DFT results

Within r²SCAN, SrYPuO6 (space group #163) is found to have a mean electron mass of 19.00 electron masses.

Within r²SCAN+rVV10, Ag3(AsF6)F2 (space group #21) is found to have a mean electron mass of 0.72 electron masses.